Computed values

Sc substituting for Hf in Hf2TiNbSi8 (C222) (1 in 8) was studied in r²SCAN, where its lattice constant a equals 4.935 Å, its lattice constant b equals 8.458 Å, its lattice constant c equals 8.705 Å, its mean distance from the doped site to its 10 nearest neighbours equals 2.744 Å and its change in volume per atom equals 0.113 %.
A B atom occupying a Ga lattice site (site 2 of 3) in tetragonal In₂Ga₅Sb₇ (#119) (substitution level 1/10) was studied in r²SCAN, where its lattice constant a equals 4.375 Å, its lattice constant c equals 43.40 Å, its mean distance from the doped site to its 4 nearest neighbours equals 2.376 Å and its change in volume per atom equals -3.035 %.
Within r²SCAN, hexagonal CaPd₄Ga₆ (#187) is found to have a lattice constant a of 7.339 Å and a lattice constant c of 4.008 Å.
Within r²SCAN, Ru substituting for Co (site 1 of 3) in Hf2Co5B4 (Fmmm) (1 in 15) is found to have a lattice constant a of 4.861 Å, a lattice constant b of 8.870 Å, a lattice constant c of 10.66 Å, a mean distance from the doped site to its 4 nearest neighbours of 2.040 Å and a change in volume per atom of 2.054 %.